{"formula": "V_O in a-InGaZnO4 (cooling rate 3 K/ps)", "case": "168-atom sample no. 8", "xc": "DD-PBE0 + transition-state theory with r²SCAN prefactors", "remark": "a learned potential made the glass; not checked against measurements; corrected for the glass's own relaxation", "activation energy of the defect's diffusivity (charge +2, 100 to 400 °C) [eV]": 1.62, "log10 of the diffusivity's Arrhenius prefactor in cm²/s (charge +2, 100 to 400 °C)": -1.6}